Calculated properties

Within HSE06 hybrid DFT, a Ga atom (bonded to 1 H at 1.72 Å, 2 O at 1.95 to 2.03 Å and 2 Sb at 2.72 Å; 0.9 Å into the GaSb from the interface) in a stack of Al2O3 on Ga-terminated GaSb(001) (remark: one small model of the interface) is found to have a net charge on Ga from ground-state IAO population analysis of 0.48 e.